Calculations on the Ti<sub>3</sub>Se(100) surface (space group I-4) (slab thickness = 10.1 Å) with HSE06 hybrid DFT yield a theoretical E<sub>gap</sub> of 0.00 eV.